DFT results

* N on C's site with added H near the interface of nitrided SiO2 on the polar faces of 4H-SiC, 6.4 Å into the 4H-SiC from interface 1, the Si face, (0001), of 4H-SiC against nitrided SiO2: HSE (remark: one site in one model; its depth differs with its charge; not checked against measurements) energy to release H into an interstitial site 4.9 Å into 4H-SiC, Fermi level at the 4H-SiC valence-band maximum -0.42 eV